Computed values

[r2SCAN meta-GGA] tetragonal VIr, nickel substitutional on iridium (Ni_Ir), 1 in every 16 substituted: electronic density of states near the Fermi level (within about 0.4 eV) = 0.985 states/eV per atom
[HSEsol] Hf₃ZrFe₄ (P4/mmm), osmium substitutional on iron (OsFe) (next to 4 Hf and 4 Zr), 1 in every 16 substituted: electronic density of states near the Fermi level (within about 0.4 eV) = 0.140 states/eV per atom
[r2SCAN meta-GGA] PtCu6Zn (P4/mmm): electronic density of states near the Fermi level (within about 0.4 eV) = 0.279 states/eV per atom
[HSE06 hybrid DFT] B7N5P2 (R3m), Te substituting for P (site 1 of 2), 25% Te: electronic density of states near the Fermi level (within about 0.4 eV) = 0.052 states/eV per atom
[HSEsol] Sc₆Sb₂P (P6̄2m), neutral native scandium interstitial (Scᵢ), calculated in a cell of 27 atoms: electronic density of states near the Fermi level (within about 0.4 eV) = 0.636 states/eV per atom
[r2SCAN meta-GGA] Nb₂C (Pnma): electronic density of states near the Fermi level (within about 0.4 eV) = 0.377 states/eV per atom
[SG4] HfTiV₂Ge₂ (I4mm), magnesium substitutional on titanium (Mg_Ti), 1 in every 5 substituted: electronic density of states near the Fermi level (within about 0.4 eV) = 0.618 states/eV per atom
[HSE06 hybrid DFT] Zn₁₃Al₂ (R3̄m), neutral hydrogen interstitial (Hᵢ), calculated in a cell of 30 atoms: electronic density of states near the Fermi level (within about 0.4 eV) = 0.220 states/eV per atom
[HISS] Ru3Sn2S2 (R-3m), neutral H interstitial, 28-atom cell: electronic density of states near the Fermi level (within about 0.4 eV) = 0.473 states/eV per atom
[HSE06 hybrid DFT] Pd₆NiIn₅ (Immm): electronic density of states near the Fermi level (within about 0.4 eV) = 0.365 states/eV per atom
[DFT (PBEsol)] Sc₁₀Ga₃Bi₃ (P6̄2m), neutral oxygen interstitial (Oᵢ), calculated in a cell of 32 atoms: electronic density of states near the Fermi level (within about 0.4 eV) = 0.746 states/eV per atom
[r²SCAN+rVV10+SOC] GeSiC (P1): electronic density of states near the Fermi level (within about 0.4 eV) = 0.138 states/eV per atom
[r²SCAN+SOC] Ge₅Si₂C (Cmm2) (remark: doubtful): electronic density of states near the Fermi level (within about 0.4 eV) = 0.064 states/eV per atom
[HSE06 hybrid DFT] FePt₃Ni₂ (P1̄): electronic density of states near the Fermi level (within about 0.4 eV) = 0.353 states/eV per atom, spin polarisation near the Fermi level = -30.47 %, largest atomic spin magnetic moment = 3.630 μB
[SG4] Cr₂B (I4/mcm): electronic density of states near the Fermi level (within about 0.4 eV) = 0.832 states/eV per atom
[DFT-LDA] Zr₃ZnIn₂ (P4/mmm), lead substitutional on indium (PbIn), 1 in every 18 substituted: electronic density of states near the Fermi level (within about 0.4 eV) = 0.801 states/eV per atom
[r2SCAN meta-GGA] Ti6ZnGa (P4/mmm), neutral Ti vacancy (next to 2 Ga, 8 Ti and 2 Zn), 32-atom cell: electronic density of states near the Fermi level (within about 0.4 eV) = 1.133 states/eV per atom
[HISS] cubic ReO3 (Pm-3m): electronic density of states near the Fermi level (within about 0.4 eV) = 0.192 states/eV per atom
[r²SCAN+SOC] Ca₂PdZn₇ (P4̄m2), neutral palladium on the zinc site (PdZn) (site 1 of 5), calculated in a cell of 30 atoms (remark: doubtful): electronic density of states near the Fermi level (within about 0.4 eV) = 0.387 states/eV per atom
[DFT-LDA] Sr₃BiO₆ (R3̄), neutral strontium vacancy (VSr), calculated in a cell of 40 atoms: electronic density of states near the Fermi level (within about 0.4 eV) = 0.988 states/eV per atom
[HSE12] La₂IrAgZn (P1̄): electronic density of states near the Fermi level (within about 0.4 eV) = 0.502 states/eV per atom
[SCAN+rVV10] HfFeCoGa (F4̄3m), tin substitutional on gallium (SnGa), 1 in every 8 substituted: electronic density of states near the Fermi level (within about 0.4 eV) = 0.578 states/eV per atom
[r²SCAN+SOC] TaCuAl6 (P4/mmm), neutral Al-on-Ta antisite, 32-atom cell: electronic density of states near the Fermi level (within about 0.4 eV) = 0.431 states/eV per atom
[HSE06+D3(BJ)] HfTe (P4/nmm) (remark: doubtful: it relaxed to a cell whose proportions differ from the given one's by over 8%): electronic density of states near the Fermi level (within about 0.4 eV) = 0.323 states/eV per atom
[DFT (PBEsol)] NbV3O8 (Cm), Fe substituting for V (site 2 of 3), 16.7% Fe: electronic density of states near the Fermi level (within about 0.4 eV) = 0.475 states/eV per atom, spin polarisation near the Fermi level = 25.82 %, net spin magnetic moment per cell = 8.817 μB, largest atomic spin magnetic moment = 3.263 μB
[GAM] Ca₃ZnIn₄N₄ (I4mm) (remark: doubtful): electronic density of states near the Fermi level (within about 0.4 eV) = 0.175 states/eV per atom
[DFT-LDA] SrRuFeGe₂ (I4̄m2), neutral ruthenium vacancy (VRu), calculated in a cell of 25 atoms: electronic density of states near the Fermi level (within about 0.4 eV) = 0.795 states/eV per atom, spin polarisation near the Fermi level = -44.69 %, net spin magnetic moment per cell = 9.38 μB, largest atomic spin magnetic moment = 1.968 μB
[HISS] InGa₃AsSb₃ (Cm), neutral antimony vacancy (VSb) (next to 5 Ga and 2 Sb), calculated in a cell of 32 atoms: electronic density of states near the Fermi level (within about 0.4 eV) = 0.311 states/eV per atom
[HSE06 hybrid DFT] VNbCSn (P-3m1), Zr substituting for V, 1 in 8: electronic density of states near the Fermi level (within about 0.4 eV) = 0.387 states/eV per atom
[HSE06 hybrid DFT] Y₈Pt₃PSe₄ (R3̄m), cobalt substitutional on platinum (CoPt), 1 in every 6 substituted: electronic density of states near the Fermi level (within about 0.4 eV) = 0.523 states/eV per atom
[HSE06 hybrid DFT] cubic perovskite SrNiO₃, neutral strontium vacancy (VSr), calculated in a cell of 40 atoms (remark: doubtful): electronic density of states near the Fermi level (within about 0.4 eV) = 0.278 states/eV per atom, spin polarisation near the Fermi level = -99.95 %, net spin magnetic moment per cell = 2 μB, largest atomic spin magnetic moment = 1.008 μB
[r²SCAN+SOC] Ti5Ge2Si (Fmmm), neutral Ti-on-Ge antisite, 32-atom cell: electronic density of states near the Fermi level (within about 0.4 eV) = 0.942 states/eV per atom